Computed values

CoMn3C (Pm-3m) | DFT-r2SCAN | D_calc 6.58 g/cc | energy of cohesion 4.38 eV atom⁻¹ | density of states at the Fermi level 0.85 per eV per atom
SrBaTe4 (P4/nbm) | DFT-PBE | D_calc 5.44 g/cc | decomposition energy (negative if stable) 17 meV/atom | energy of cohesion 3.37 eV atom⁻¹
NaAuGe (Pnma) | DFT-r2SCAN | D_calc 8.02 g/cc | decomposition energy (negative if stable) 45 meV/atom | energy of cohesion 3.08 eV atom⁻¹ | density of states at the Fermi level 0.24 per eV per atom
NOCl (Pnma) | r2SCAN+D4 | D_calc 1.79 g/cc | decomposition energy (negative if stable) 117 meV/atom
AlZr2 (I4_1/amd) | DFT-r2SCAN | D_calc 5.67 g/cc | decomposition energy (negative if stable) 64 meV/atom | energy of cohesion 5.33 eV atom⁻¹ | density of states at the Fermi level 0.99 per eV per atom; vs measured: AlZr2 (phase not stated): density = 5.654 g/cm³ (X-ray density)
Ba2OIBr (Ima2) | r2SCAN+rVV10 | D_calc 4.96 g/cc | decomposition energy (negative if stable) 10 meV/atom | energy of cohesion 4.66 eV atom⁻¹
gamma-iron orthosilicate | r2SCAN+U | D_calc 4.81 g/cc; vs measured: density = 4.848 g/cm³ (spinel, from X-ray cell)
dizirconium carbide (Zr2C) (P-3m1) | rev-vdW-DF2 | D_calc 6.28 g/cc | decomposition energy (negative if stable) 57 meV/atom | density of states at the Fermi level 0.58 per eV per atom
Ga2IrY (Cmcm) | DFT-r2SCAN | D_calc 9.56 g/cc | decomposition energy (negative if stable) 5 meV/atom | energy of cohesion 5.06 eV atom⁻¹ | density of states at the Fermi level 0.60 per eV per atom
CoK2IO6 (I4/mmm) | r2SCAN+rVV10 | D_calc 4.93 g/cc | decomposition energy (negative if stable) 128 meV/atom | energy of cohesion 3.65 eV atom⁻¹
Sn2YCsS6 (P6_3/mcm) | DFT-PBE | D_calc 3.30 g/cc | decomposition energy (negative if stable) -7 meV/atom | energy of cohesion 3.96 eV atom⁻¹
iron tungstate (FeWO4) (Pc) | r2SCAN+U | D_calc 6.67 g/cc | decomposition energy (negative if stable) 66 meV/atom; vs measured: FeWO4 (ferberite, P2/c): density = 7.4 g/cm³